Computed values

CH₂CO(ads) → CH₂C(ads) + O(ads) on the Mo(110) surface | rev-vdW-DF2 | carbon-oxygen distance in the activated complex (bond being broken) 1.79 angstrom | ν_imag of the transition state (magnitude, slab frozen) 494 cm^-1 | q_Bader(ads) at the TS -1.43 e | ZPVE correction to the forward barrier height -0.06 eV
surface reaction CCHOH_ads → CHC_ads + OH_ads over Ru(0001) | rev-vdW-DF2 | carbon-oxygen distance in the activated complex (bond being broken) 2.13 angstrom | ν_imag of the transition state (magnitude, slab frozen) 286 cm^-1 | q_Bader(ads) at the TS -0.88 e | ZPVE correction to the forward barrier height -0.11 eV